Task: estimate the HSE06+D3(BJ) result for a Bi atom occupying a Hf lattice site in HfPt₂S₆ in R3̄ (site fraction 1/4) (remark: doubtful).
Answer: calculated largest spacing between adjacent energy levels near the Fermi level 0.584 eV and net spin magnetisation per cell 1 Bohr magnetons